Crystal & System & Method & Remark & Net Ni growth per cycle (300 °C) [atoms/nm²] & Net Si growth per cycle (300 °C) [atoms/nm²] & Net Ni growth per cycle (400 °C) [atoms/nm²] & Net Si growth per cycle (400 °C) [atoms/nm²] \\
\hline
thermal ALD of NiSi on Ni/Si-terminated NiSi(010) (axes b < a < c) from NiCp2, then Si3H8 & doses: 10 Pa for 2 s then 100 Pa for 10 s, with 5 s purges & a mean-field microkinetic model on optB88-vdW//rev-vdW-DF2 (worse than guessing on published processes) & this model missed its lab check; growth from the precursor alone may be false; the model has no sink for the precursor's carbon, so any that stays limits growth; no growth of NiSi, with solid C favoured; that may be false, as this functional puts deposition too far uphill; a gap in growth may be false, as a full layer can jam in the model & 0.00 & 0.00 & 0.086 & 0.17 \\